DFT results

Formula & Symmetry & System & Method & Remark & Result & experiment \\
\hline
LaY3LuP5 & Cm & - & DFT (PBEsol) & - & mean atomic volume 22.6 A^3/atom & - \\
PtPd$_{3}$Ni$_{4}$ & #139 & (1 0 0) face, 3.8 Å thick film & r2SCAN+rVV10 & - & magnetization M 0.68 μ_B/atom & - \\
cubic La2O3 & Ia-3 & Ta substituting for La (site 1 of 2), 1 in 16 & HSE06 hybrid DFT & doubtful: it includes the strain energy of another functional's geometry & energy of substitution 4.42 eV & - \\
MgSnIn$_{4}$S$_{8}$ & #160 & Pb on the In site (6-fold site), 1 of 8 replaced & DFT (PBEsol) & - & energy of substitution 0.50 eV & - \\
LaAg$_{2}$SnGe & #107 & Ga on the Ge site, 1 of 5 replaced & r2SCAN meta-GGA & - & cell parameter a 4.461 Å; unit cell dimension c 11.44 Å; average distance from the dopant site to its 5 nearest neighbors 2.613 Å; relative change in volume per atom -0.085 % & - \\
Pt$_{4}$CuAl$_{3}$ & #69 & - & EAM (force field) & doubtful: it relaxed to a cell whose proportions differ from the given one's by over 8% & mean atomic volume 14.6 A^3/atom & - \\
Ba$_{2}$Y$_{2}$O$_{5}$ & #12 & - & HSE06+BSE & - & refractive index at 589 nm including excitonic effects 2.109 & - \\
Fe2Ni5 & C2/c & - & MACE-MPA-0 (machine-learned potential) & without LO-TO splitting & highest phonon wavenumber at q = 0 (without LO–TO splitting) 271 cm-1 & - \\
CdHg2Zn3Te6 & P31m & - & DFT (PBEsol) & - & theoretical band-gap energy 0.26 eV & - \\
La4Au2Ag3 & P-3m1 & (11-20) surface, 10.2 Å film & BLYP & - & D(E) averaged from about 0.2 eV below to about 0.2 eV above E$_{F}$ 1.039 states/eV per atom & - \\
NbRuAu & #63 & (1 0 0) face, 9.2 Å thick film & vdW-DF & doubtful: it includes the strain energy of another functional's geometry & surface energy per unit area 2.00 J m⁻² & - \\
Pb$_{3}$CdS$_{2}$Se$_{2}$ & #166 & (11$\bar{2}$0) face, 6.2 Å thick film & HISS+SOC & - & theoretical direct gap E$_{g}$,dir 0.782 eV & - \\
FeCo$_{4}$Ni$_{7}$ & #2 & - & r2SCAN meta-GGA & - & formation energy from the elements -0.04 eV/atom & - \\
La$_{8}$As$_{3}$PSe$_{4}$ & #166 & neutral H interstitial, calculated in a cell of 32 atoms & HSEsol & - & D(E) averaged from about 0.4 eV below to about 0.4 eV above E$_{F}$ 0.308 states/eV per atom & - \\
CsUTiTe5 & Pmma & neutral Cs vacancy, 32-atom cell, from the pure elements & DFT (PBEsol) & - & formation enthalpy 2.60 eV & - \\
Y$_{5}$NiPb$_{3}$ & #193 & Co on the Ni site, 1 of 4 replaced & MACE-MPA-0 (machine-learned potential) & - & energy of substitution 0.53 eV & - \\
HfPd$_{5}$Zn & #123 & neutral Pd self-interstitial, 28-site supercell, all Δμ = 0 relative to the elemental phases & PET-MAD-S 1.6 (machine-learned potential) & - & formation enthalpy 0.01 eV & - \\
Na$_{2}$PuCl$_{6}$ & #12 & - & PBEsol+SOC & - & maximum site-projected spin moment 3.836 μB; maximum absolute local orbital moment 2.926 μB & - \\
Y$_{5}$Ag & #123 & - & WC & doubtful: it includes the strain energy of another functional's geometry & formation energy from the elements -0.07 eV/atom & - \\
Ti$_{3}$VN$_{4}$ & #221 & - & DFT (PBEsol) & - & formation energy from the elements -1.76 eV/atom & - \\
Ta2Mo2S5Se3 & P3m1 & - & rVV10 & - & D(E) averaged from about 0.4 eV below to about 0.4 eV above E$_{F}$ 0.389 states/eV per atom & - \\
La$_{2}$ScGe$_{2}$ & #127 & (1 0 0) face, 14.9 Å thick film & HISS+SOC & - & theoretical band-gap energy 0.00 eV & - \\
Zr$_{5}$Pb$_{3}$O & #193 & neutral Pb monovacancy, 36-site supercell, all Δμ = 0 relative to the elemental phases & r2SCAN-L & doubtful: it includes the strain energy of another functional's geometry & formation enthalpy 2.31 eV & - \\
Hf$_{3}$TiS$_{8}$ & #166 & 2D slab, 1 layer thick & r2SCAN+D3(BJ) & - & formation energy from the elements -1.72 eV/atom & - \\
Mo2C & Pbcn & (110) surface, 11.1 Å film & DFT (PBEsol) & - & WF 3.88 eV & Mo2C (phase not stated): work function = 4.74 eV \\
ScVO$_{3}$ & #161 & - & DFT (PBEsol) & - & magnetization M 0.40 μ_B/atom & - \\
CsCuS & #63 & (1 0 0) face, 10.5 Å thick film & r2SCAN meta-GGA & - & surface energy per unit area 0.28 J m⁻² & - \\
CaNi2Ga & P63/mmc & (10-10) surface, 3.5 Å film & HISS & doubtful: it includes the strain energy of another functional's geometry & surface energy per unit area 1.57 J m⁻² & - \\
SrRhO6I & P312 & - & DFT (PBEsol) & - & electron band mass 1.13 m_e & - \\
strontium tungstate (SrWO$_{4}$) & #13 & (0 1 0) face, 5.8 Å thick film & HSE06 hybrid DFT & - & theoretical band-gap energy 6.28 eV & - \\
Ti$_{2}$PtNi$_{2}$ & #127 & - & r2SCAN meta-GGA & - & theoretical band-gap energy 0.00 eV & - \\
Cr$_{2}$Pd$_{2}$Ag$_{3}$Au & #69 & - & DFT (PBEsol) & - & D(E) averaged from about 0.4 eV below to about 0.4 eV above E$_{F}$ 0.638 states/eV per atom; spin polarization ratio near the Fermi energy 76.35 %; Hill shear modulus 54.00 GPa; E$_{VRH}$ 144.2 GPa; max. Γ phonon freq. (computed cell) 224.9 cm-1; maximum site-projected spin moment 3.655 μB & - \\